A neutral Se-site vacancy in Zr5Pb3Se in P6_3/mcm, No. 193 (36-atom cell) was studied in r2SCAN, where its average outward displacement of the defect's nearest neighbors equals -0.159 Å and its largest displacement magnitude among host-lattice atoms equals 0.222 Å.